Computed values

[optB86b-vdW on r²SCAN geometries] TiTaN2 (space group I41/amd), interstitial In, an ordered alloy (remark: not checked against measurements; it pushes an atom of Ti off its site): solution energy of In relative to bulk In = 12.63 eV
[r²SCAN] amorphous indium gallium zinc oxide with an atomic ratio of In:Ga:Zn = 3:2:1, O atom (bonded to 3 In and 1 Ga; 3.45 Å from the defect) at interstitial H (charge +1; as a hydroxyl; nearest metals Ga at 2.4 Å, In at 2.6 Å, Ga at 2.7 Å, Ga at 2.7 Å and In at 3.2 Å) (remark: such values missed their lab check; a learned potential made the glass): nuclear quadrupole coupling constant C_Q of ¹⁷O = 2.81 MHz, electric-field-gradient (EFG) asymmetry η = 0.69
[rev-vdW-DF2] reaction between surface-bound Ta(CH3O)5 and one hydrogen adatom to give Ta(CH3O)4 and CH3OH, both adsorbed, on the N-terminated (10-11) face of epsilon-phase TaN (remark: this method missed its lab check; the saddle is only one stage's, and another may be higher; DFT didn't follow the whole path): transition-state energy relative to the separately adsorbed reactants = 2.14 eV
[rev-vdW-DF2] one more I atom on CoSi(100) with Co/Si termination and 6.0 I per nm² already adsorbed, surface cell area 1.17 nm²: net atoms-in-molecules (AIM) charge of the adsorbate = -0.30 e, work function change upon adsorption, ΔΦ = -0.01 eV, highest harmonic vibrational frequency of the adsorbate = 84 cm^-1
[harmonic transition-state theory on r²SCAN+rVV10//rev-vdW-DF2] dissociation of adsorbed (CH₃)₃CNH₂ into adsorbed CH₃C(CH₂)(CH₃)NH₂ and H on Mo(110) with 1.7 preadsorbed ethylbenzene molecules per nm², 1.75 nm² cell, PhEt: ethylbenzene (remark: the same calculation in rev-vdW-DF2 missed its lab check on clean surfaces' barriers; the layer rearranges into a higher form than its reference, and a lower one may exist; the search may have missed a lower arrangement of the layer; any barrier to entering the layer is left out; may be too fast, as any rise to the separated fragments isn't counted): decadic logarithm of the reactive sticking coefficient at 300 °C in the absence of blocking by the layer = -1.2
[PBEsol ΔSCF on r²SCAN+rVV10 geometries] uncovered (111) face of rhodium, W atom (in F5W; bonded to 5 F, and to Rh of the surface) of the adsorbed product of the step WF6 → WF5* + F*, surface coverage 1.01 nm⁻² (remark: its lab check passed, but had no case like this; its calibration, in a metal, may not carry over; the product may have lower forms; less sure for a transition metal in a compound): EB(W 4f7/2) (EF = 0, calibrated to one experimental line) = 33.98 eV
[ωB97M-V/SMD//B3LYP-D4] second transition state in the aqueous cleavage of the Si-N bond of SiF2-NH in the ring SiF2NH(SiH2NH)3 (a cluster model of silicon nitride) by acid hydrolysis with H3O⁺, 3 further explicit waters, etchant at 1 mol/L, associative path; at this point: H transfer: Wiberg bond index (WBI) for the Si-N bond to the departing group = 0.53, IAO-derived charge of the silicon center = 1.91 e, IAO atomic charge on the departing N atom = -0.95 e
[r²SCAN with semicore states] amorphous indium gallium zinc oxide with an atomic ratio of In:Ga:Zn = 2:1:3, O atom (bonded to 1 In and 3 Zn at 1.94 to 2.16 Å), defect-free, melt-quenched sample 3 (remark: such values missed their lab check; a learned potential made the glass; the sign means little, as η is near 1): nuclear quadrupole coupling constant C_Q of ¹⁷O = -1.82 MHz
[PBEsol on r²SCAN geometries] W₂C (space group P3̄1m), Fe_W, chemical potentials bounded by the elemental phases or spontaneous vacancy formation, competing compounds not considered (remark: not checked against measurements): heat of solution of bulk iron at the W-rich limit = 0.57 eV, heat of solution of bulk iron at the C-rich limit = 0.46 eV
[transition-state theory with Eckart tunneling on r²SCAN-D4//ωB97X-D3(BJ)] gas-phase silylation ScCp2Cl + Si2H6 → Sc(SiH3)Cp2 + SiH3Cl (remark: not checked against measurements): log10 k at 100 °C (high-pressure limit, k in cm³ molecule⁻¹ s⁻¹) = -30.4, log10 k at 200 °C (high-pressure limit, k in cm³ molecule⁻¹ s⁻¹) = -27.4, log10 k at 300 °C (high-pressure limit, k in cm³ molecule⁻¹ s⁻¹) = -25.4, log10 k at 400 °C (high-pressure limit, k in cm³ molecule⁻¹ s⁻¹) = -24.0
[LC-ωPBE-D3(BJ)/SMD//B3LYP-D4 with no outer waters] the aqueous equilibrium [Au(C3H3O4)(OH)(H2O)2]⁺ + C3H2O4²⁻ ⇌ [Au(C3H2O4)2]⁻ + 3 H2O, ligand, in any protonation state: malonate (remark: the same calculation in ωB97M-V/SMD missed its lab check; the method's mean absolute error on like measurements is 10.4 log units): log10 of the stability constant at 25 °C = 29.9
[rev-vdW-DF2//r²SCAN+rVV10] fluorinated monoclinic HfO₂(1̄11) surface at a F coverage of 18.3 nm⁻², ligand transfer F* + Ga(CH3)3 → CH3* + GaF(CH3)2, which hands CH3 to a top Hf atom (originally bonded to 5 F and 3 O), 1.31 nm² surface cell (remark: r2SCAN+rVV10 missed its lab check on barriers; a lower path may exist; a more strongly bound state lies off this path; the starting site has a lower form; the surface is metastable, as it has a lower form): Ea,overall (largest rise from any state to a later one, incl. desorption) = 1.38 eV